DFT results

When zhangpeishanite (BaClF) is calculated with GGA-PBE, the theoretical smallest direct gap is 5.388 eV.
When Ga5AlN6 in Cm (+0.8% biaxial strain in the (010) plane) is calculated with GGA-PBEsol, the mean electron mass is 0.18 m_e.
When Ta2O5 in C2/m (started as C2/m) is calculated with HSE06@PBE, the theoretical band gap is 4.99 eV. In experiments on Ta2O5 (phase not stated), the band gap is 4.0 eV (n-type).
We ran HSE on cubic perovskite SRO (at 2.5 GPa) and found that its largest spin moment on one atom is 1.107 μB. Experiment gives SrRuO3 (perovskite, Pnma) at ambient pressure an ordered moment of 1.4 μB (for Ru, neutron diffraction).
When HfO9Pb3Zr2 in P3m1 is calculated with r²SCAN, the energy of formation is -2.80 eV/atom.
We ran GGA-PBE on NbP (niobium phosphide) in P63/mmc (started as NiAs type) and found that its density of states within about 0.2 eV of the Fermi level is 0.434 states/eV per atom, its shear modulus (Hill average) is 107.9 GPa, its Young's modulus (Hill average) is 270.9 GPa, its energy relative to the I41md structure is 50.99 meV/atom, its Poisson's ratio (Hill average) is 0.256 and its longitudinal speed of sound in a polycrystal is 7.161 km/s.
When CsH2AsO4 in P21/m (+1% uniaxial strain along [100]) is calculated with HSE06@PBE, the theoretical smallest direct gap is 5.770 eV.
We ran GGA-PBE on Al8P7As in Cm (+2% biaxial strain in the (010) plane) and found that its theoretical band gap is 0.38 eV.
When HfO7Sr3Ti in I4mm is calculated with DFT-LDA, the theoretical smallest direct gap is 2.049 eV.
We ran GGA-PBEsol on CuGaNi4Se8 in F-43m (-0.75% biaxial strain in the (110) plane) (remark: doubtful) and found that its strain normal to the (110) plane is 0.736 %.
We ran r2SCAN+D3(BJ)-ATM on Sr2HfSnO6 in Fm-3m and found that its energy of formation is -3.10 eV/atom.
When AuCoSn8 in C222 (-2% uniaxial strain along [100]) is calculated with GGA-PBEsol, the volume is 23.0 Å³/atom.
We ran DFT-LDA on hcp technetium in P63/mmc and found that its density of states within about 0.2 eV of the Fermi level is 1.056 states/eV per atom and its mean Fermi velocity is 5.162 10⁵ m/s.
We ran LDA+SOC on a sheet of Sn3Ge5S4Se4 (remark: doubtful) and found that its electron affinity is 4.25 eV.
When FeCoPtNi in Pmmm is calculated with GGA-PBEsol, the volume is 12.0 Å³/atom.
We ran DFT-LDA on As2Ga2InSb in Imm2 (-2% biaxial strain in the (001) plane) and found that its volume is 25.2 Å³/atom.